Crystal  Symmetry  System  Functional  Remark  Result
TaPt2SSe5  Cm  neutral Ta vacancy, 36-atom cell  rVV10  -  density of states within about 0.4 eV of the Fermi level 0.263 states/eV per atom
Hf4AuGaN2  P-6m2  -  DFT-r2SCAN  -  volume 15.6 Å³ per atom
Pu (001) surface  Fddd  10.5 Å thick film  r2SCAN+SOC  doubtful: it includes the strain energy of another functional's geometry  surface energy 2.26 J/m²
GaInAgLa (110) surface  F4̄3m  12.6 Å thick film  DFT-PBEsol  -  work function 3.73 eV
TiTlCs₂Cl₆  R3̄  Se_Cl defect, on 1 of 18 sublattice sites  r2SCAN+D3(BJ)  -  computed widest gap near the Fermi level 1.416 eV; computed gap between filled and empty levels 0.549 eV
Ru₂Cr (100) surface  C2/m  9.3 Å thick film  HSEsol  -  density of states within about 0.2 eV of the Fermi level 0.762 states/eV per atom
Na₃Ba₃SbBi₂  P31m  neutral Biᵢ defect, 27-atom host supercell  DFT-PBEsol  doubtful  net spin moment of the cell 0.233 μB; largest spin moment on one atom 0.030 μB
CsO4Br  I41/amd  (001) surface, 14.8 Å film  BLYP  -  ionization potential 7.13 eV
Al₆AuPd₅  P2/m  Ag_Pd defect (site 2 of 3), on 1 of 20 sublattice sites  DFT-HSE06  -  density of states within about 0.4 eV of the Fermi level 0.231 states/eV per atom
GdCuO2  R-3m  -  DFT-HSE06  -  largest spin moment on one atom 6.930 μB
TeOF2  Pca21  N substituting for O, 25% N  r2SCAN+D3(BJ)  -  computed widest gap near the Fermi level 1.483 eV; computed gap between filled and empty levels 0.988 eV
IrV₂C (112̄0) surface  R3m  8.5 Å thick film  HSEsol  -  work function 4.22 eV
V₂MgCl₆  C2/m  -  DFT-r2SCAN  not the ground state; doubtful  hole mass (harmonic mean over directions) 5.510 m_e
Al₃Co₄Ge  Pmmm  neutral Ge_Al defect (next to 6 Al and 8 Co), 32-atom host supercell  DFT-PBEsol  -  density of states within about 0.4 eV of the Fermi level 0.520 states/eV per atom; spin polarisation near the Fermi level 25.61 %; net spin moment of the cell 6.591 μB; largest spin moment on one atom 0.493 μB
Sr4PbS5  I4/m  -  DFT-HSE06  -  lattice constant a 9.531 Å; lattice constant c 6.023 Å; density 4.359 g/cm³; mean distance to the nearest neighbour 3.003 Å; shortest distance between two atoms 3.001 Å
Ni₂CoFe (101̄0) surface  P3̄m1  8.5 Å thick film  DFT (LDA)  -  density of states within about 0.2 eV of the Fermi level 1.144 states/eV per atom; spin polarisation near the Fermi level -69.57 %; largest spin moment on one atom 2.725 μB
Ni₄CoFe₂  I4/mmm  -  r2SCAN+rVV10  -  density of states within about 0.2 eV of the Fermi level 0.931 states/eV per atom; spin polarisation near the Fermi level -68.97 %; largest spin moment on one atom 2.896 μB
rocksalt CdO (001) surface  -  7.1 Å thick film  DFT-PBEsol  -  share of 589 nm light that the free film absorbs 2.873 %; share of 193 nm light that the free film absorbs 6.375 %
SiC₂N₄  Pn3̄m  -  OFR2  -  computed widest gap near the Fermi level 4.280 eV; computed gap between filled and empty levels 4.280 eV
Mo₃WSe₆Te₂  Cm  Br_Se defect (site 6 of 6), on 1 of 12 sublattice sites  DFT (LDA)  doubtful: it includes the strain energy of another functional's geometry  substitution energy 0.84 eV
Ta2VO6  C2/m  -  LDA+U  -  net moment 0.33 μB per atom
ordered Mn₃Ge₀.₅Sn₀.₅  Pm3̄  -  DFT-r2SCAN  -  lattice constant a 5.035 Å; density 6.778 g/cm³; mean distance to the nearest neighbour 2.572 Å; mean distance from Sn to its 12 nearest neighbours 2.820 Å
m-VLaO₄  -  Hf_V defect, on 1 of 4 sublattice sites  DFT-r2SCAN  -  substitution energy 1.18 eV
SnZr₂  P6₃/mmc  Mo_Zr defect (11-fold site), on 1 of 24 sublattice sites  r2SCAN+SOC  -  density of states within about 0.4 eV of the Fermi level 0.643 states/eV per atom